First-principles data

crystal, symmetry, method, modulus of rigidity [GPa], E [GPa], Poisson ratio (ν), density [g/cm^3], K [GPa], universal elastic anisotropy index
Ba7Pd4Pt, Cm, r²SCAN, 10.5, 27.7, 0.32, 5.97, 25.9, 0.84